DFT results

Crystal; Case; Functional; Remark; Isotropic hyperfine coupling constant of ¹⁷⁷Hf [MHz]; ¹⁷⁷Hf anisotropic hyperfine parameter b (A∥ = a + 2b) [MHz]
m-HfO₂; N_O, charge 0, spin 1/2, on the O site with 3 Hf at a mean 2.08 Å, about C1 symmetry, nucleus: Hf with 6 O at 2.04 to 2.23 Å and 1 N at 2.10 Å, 2.1 Å from the atom with the most spin; r2SCAN on HSE06 geometries; "this charge is never the stable one; the isotropic part lacks core polarization"; -27.2; 0.79